HfTiSi [Pnma], (010) surface, 5.5 Å film
functional: DFT (PBEsol)
γ_surf: 2.37 J/m^2

CoOsBaO6 [P312], (11-20)-oriented surface, 7.6 Å thick
functional: DFT (r2SCAN)
average nearest-neighbor distance: 1.894 Å
film thickness (nucleus to nucleus): 7.338 Å
minimum atomic pair distance r_min: 1.686 Å

CoRu5NbTa [P4/mmm], point defect Ni_Co, substituted fraction x = 1/4
functional: DFT (PBEsol)
a: 3.830 Å
length of lattice vector c: 7.571 Å
mean distance between the dopant and its 12 nearest neighbours: 2.685 Å
ΔV_atom/V_atom: 0.073 %

HgCaO2 [R-3m], (11-20)-oriented surface, 7.1 Å thick
functional: hybrid DFT (HSE06)
γ_surf: 0.54 J/m^2

RuHfPb2O6 [I4/m]
functional: MACE-MPA-0 (machine-learned potential)
remark: without LO-TO splitting
maximum zone-center phonon frequency (no LO-TO splitting): 721 cm^-1

Sc4TeSe3Cl4 [Fmm2]
functional: SG4
remark: doubtful: it includes the strain energy of another functional's geometry
E_f: -1.77 eV atom⁻¹

Zr4VN4 [I4/m], (110) surface, 9.8 Å film
functional: r²SCAN+rVV10
remark: doubtful: it includes the strain energy of another functional's geometry
γ_surf: 3.02 J/m^2

Y2Sb [Pnma], (110)-oriented surface, 7.6 Å thick
functional: DFT (PBEsol)
γ_surf: 1.07 J/m^2

Ag5Pt, (10-10) slab, ~13 Å thick ({11-20} of the parent hexagonal lattice), outermost Ag replaced by Cu
functional: DFT (PBEsol)
E_vac − EF: 4.66 eV

YFBr2, point defect Te_Br in a sheet, substituted fraction x = 1/18
functional: HSEsol
valence band maximum below the vacuum level: 7.15 eV

In8N7As [Pm]
functional: HSE12s
DOS near EF (about ±0.4 eV): 0.043 states/eV per atom

Na2KP [Pmmn], (010)-oriented surface, 6.4 Å thick
functional: DFT (r2SCAN)
electron affinity: 1.97 eV

vanadium mononitride [I41md], (110)-oriented surface, 5.6 Å thick
functional: HISS
valence band maximum below the vacuum level: 3.82 eV

ordered Mg0.5Zn1.5SnO4 [Imm2], point defect Cu_Zn (6-fold site), substituted fraction x = 1/6
functional: DFT (PBEsol)
total spin magnetic moment of the cell: 1 μ_B
max. atomic spin moment ms: 0.614 μ_B

Pd12W [Im-3]
functional: EAM (force field)
polycrystalline longitudinal sound velocity: 4.492 km/s
transverse sound velocity vt of the polycrystalline aggregate: 1.876 km/s
Debye temperature from elastic constants: 251.3 K

Na2AuBi [Cmcm], Sn substituting for Bi, 1 in 8
functional: DFT-LDA
remark: doubtful
total spin magnetic moment of the cell: 0.404 μ_B
max. atomic spin moment ms: 0.114 μ_B

ordered Hf0.4Zr0.6Se2 [C2/m], 2D sheet, 2-layer stack
functional: r²SCAN+D3(BJ)
valence band maximum below the vacuum level: 5.91 eV

Ru4PrP12 [Im-3], neutral point defect P_Ru, 34-atom supercell
functional: DFT (PBEsol)
DOS near EF (about ±0.4 eV): 0.408 states/eV per atom
electron spin polarization in an energy window around EF: 77.58 %
total spin magnetic moment of the cell: 4.839 μ_B
max. atomic spin moment ms: 2.050 μ_B

ordered HgS0.5Se0.5 [I-42d], neutral point defect V_S, 32-atom supercell, elemental reference states
functional: DFT-LDA
remark: doubtful: it includes the strain energy of another functional's geometry
formation energy: 2.69 eV

Al5Ni3Pt2 [P4/mmm], (101)-oriented surface, 5.8 Å thick
functional: DFT (PBEsol)
remark: doubtful
DOS near EF (about ±0.2 eV): 0.543 states/eV per atom

HfO2 [Pca21], H substituting for O (4-fold site), 6.25% H
functional: hybrid DFT (HSE06)
calculated largest energy gap near the Fermi level: 3.984 eV
calculated HOMO-LUMO gap: 1.047 eV
total spin magnetic moment of the cell: 1 μ_B
max. atomic spin moment ms: 0.087 μ_B
observed: undoped HfO2 (phase not stated): band gap 5.6 eV

Al2CoRh [Fm-3m]
functional: DFT (r2SCAN)
DOS near EF (about ±0.4 eV): 0.366 states/eV per atom

Y2Al3Si2 [C2/m], Ta substituting for Y, 1 in 8
functional: DFT (r2SCAN)
energy of substitution: 2.06 eV

Ge4P5N3 [R3]
functional: DFT (PBEsol)
remark: doubtful: the cell and its end members may not have kept one structure
ΔH_mix relative to GeN2 (Pa-3) and GeP2 (Pa-3): 140.0 meV per atom

rubidium permanganate [Pnma], (001)-oriented surface, 3.8 Å thick
functional: DFT (PBEsol)
γ_surf: 0.10 J/m^2

PdLa2Ge2 [C2/m], (010)-oriented surface, 8.8 Å thick
functional: vdW-DF3-opt1
E_vac − EF: 3.38 eV

Zn6Ir2Mg [R-3m], (11-20)-oriented surface, 3.6 Å thick
functional: DFT (r2SCAN)
γ_surf: 1.23 J/m^2

Nb2FePtSn2 [I-42d]
functional: DFT (r2SCAN)
bulk modulus B0: 171 GPa

GaZn2Ag [P4/mmm]
functional: DFT (r2SCAN)
a: 3.399 Å
length of lattice vector c: 5.440 Å
crystallographic density Dx: 8.147 g cm⁻³
average nearest-neighbor distance: 2.704 Å
minimum atomic pair distance r_min: 2.687 Å

ordered W0.25Mo0.75SeTe, neutral point defect Mo_Se (site 3 of 4) in a sheet, 72-atom supercell
functional: hybrid DFT (HSE06)
remark: doubtful
calculated largest energy gap near the Fermi level: 1.169 eV
calculated HOMO-LUMO gap: 1.169 eV

SrGe3 [I4/mmm], point defect Si_Ge (site 2 of 2), substituted fraction x = 1/24
functional: DFT (r2SCAN)
a: 7.699 Å
length of lattice vector c: 12.18 Å
mean distance between the dopant and its 5 nearest neighbours: 2.679 Å
ΔV_atom/V_atom: -0.416 %

Ir2ScBa3O9 [P-3m1], point defect Y_Ba (site 1 of 2), substituted fraction x = 1/6
functional: DFT (PBEsol)
DOS near EF (about ±0.4 eV): 0.552 states/eV per atom
electron spin polarization in an energy window around EF: -11.74 %
total spin magnetic moment of the cell: 1.817 μ_B
max. atomic spin moment ms: 0.593 μ_B